Calculated properties

Task: estimate the DFT-LDA result for Zn replacing Sc in wolframite-type scandium tantalate (1 in 4) (remark: doubtful: it includes the strain energy of another functional's geometry).
Answer: ΔE_sub 8.02 eV

Task: estimate the rev-vdW-DF2 result for Au2Zn3 (P-3m1).
Answer: electronic density of states near the Fermi level (within about 0.4 eV) 0.332 states/eV per atom

Q: What does GGA-PBEsol give for a (010)-oriented CaAs2 surface (P2_1/m) (7.5 Å film)?
A: The specific surface energy is 0.73 J/m².

Q: What does GGA-PBEsol give for a (100)-oriented KNaEuNbO5 surface (P4/nmm) (8.5 Å film)?
A: The average nearest-neighbor distance is 2.075 Å, the separation of the film's two opposite outermost atomic planes is 9.400 Å and the shortest interatomic distance is 1.795 Å.

Q: What does rSCAN give for a neutral Nb vacancy in ScNbSi (P4/nmm) (24-atom cell) (remark: doubtful: the average over energy may be far from the value at the Fermi level itself, and can even change the other way)?
A: The electronic density of states near the Fermi level (within about 0.4 eV) is 0.735 states/eV per atom.

Task: estimate the GGA-PBEsol result for a (100)-oriented orthorhombic calcium stannate surface (11.4 Å film).
Answer: calculated E_gap 1.64 eV
In experiments on bulk CaSnO3 (orthorhombic perovskite, Pnma), the band gap is 4.4 eV.

Q: What does GGA-PBEsol give for a neutral O vacancy (site 5 of 5) in ZnMnSiO5 (P-1) (32-atom cell) (remark: not the ground state)?
A: The net spin magnetisation per cell is 14 μB and the largest local spin magnetic moment μ_spin is 3.230 μB.

Task: estimate the r²SCAN result for Fe replacing Cu in stannite-type copper cadmium tin sulfide (1 in 8).
Answer: ΔE_sub 0.50 eV

Q: What does DFT-LDA give for Rb3PoH (R-3m)?
A: The calculated max. energy gap near E_F is 1.870 eV and the calculated energy of the lowest unoccupied state relative to the highest occupied state is 1.870 eV.

Q: What does r²SCAN give for a (100)-oriented Sr8Ag surface (I4/mmm) (6.8 Å film)?
A: The specific surface energy is 0.33 J/m².

Q: What does GGA-PBEsol give for Cl substituting for O (1-fold site) in a sheet of CuSO4 (1 in 16) (remark: not the ground state)?
A: The ΔE_sub is 0.90 eV.

Task: estimate the mBEEF result for a neutral Te vacancy (next to 3 Pt) in TiPtTe4 (P-3m1) (24-atom cell, from the pure elements) (remark: doubtful: it includes the strain energy of another functional's geometry).
Answer: energy of formation 1.48 eV

Task: estimate the GGA-PBEsol result for a neutral Mo vacancy (site 2 of 3) in V4Mo5 (C2/m) (36-atom cell).
Answer: electronic density of states near the Fermi level (within about 0.4 eV) 0.793 states/eV per atom

Task: estimate the AM05 result for Nb substituting for Sb in famatinite Cu3SbS4 (I-42m) (1 in 4) (remark: doubtful: the average over energy may be far from the value at the Fermi level itself, and can even change the other way).
Answer: electronic density of states near the Fermi level (within about 0.4 eV) 0.294 states/eV per atom

Task: estimate the PET-OMAD-S+D3(BJ) (machine-learned potential) result for a sheet of Ca2In2S5 (P-3m1) (1 layer).
Answer: cleavage energy 0.44 J/m²

Task: estimate the vdW-DF-C09 result for As replacing S (site 2 of 2) in Hf2TaS4Se2 (P-3m1) (1 in 16).
Answer: electronic density of states near the Fermi level (within about 0.4 eV) 0.283 states/eV per atom

Q: What does GGA-PBEsol give for a (11-20)-oriented Co2AgAl4 surface (R3m) (4.2 Å film)?
A: The electronic density of states near the Fermi level (within about 0.2 eV) is 0.837 states/eV per atom, the spin polarization near E_F is -33.55 % and the largest local spin magnetic moment μ_spin is 1.591 μB.

Task: estimate the r²SCAN result for a (010)-oriented WMo2Si6 surface (Fmmm) (7.8 Å film).
Answer: electron work function 4.57 eV

Q: What does GGA-PBEsol give for cesium lead iodide dibromide (CsPbIBr2) (Cmc2_1) (remark: doubtful)?
A: The hole eff. mass (directional harmonic avg.) is 0.717 m_e.

Q: What does OFR2 give for ordered Mg0.25Hg0.25Zn0.5Se0.5S0.5 (Cm)?
A: The volume per atom is 23.0 A^3/atom.

Task: estimate the rev-vdW-DF2 result for a (100)-oriented YRh2Zn2 surface (P4/mbm) (10.8 Å film).
Answer: calculated E_gap 0.00 eV

Task: estimate the DFT-LDA result for a (001)-oriented ReAl12 surface (Im-3) (11.2 Å film).
Answer: electron work function 4.16 eV

Q: What does MS1 give for a (110)-oriented ordered W0.25Mo0.75 surface (Fm-3m) (8.9 Å film)?
A: The electron work function is 4.60 eV.

Q: What does GGA-PBEsol give for a (010)-oriented surface of lanthanum niobate (LaNbO4) (Cmc2_1) (14.6 Å film)?
A: The electron affinity χ is 3.48 eV.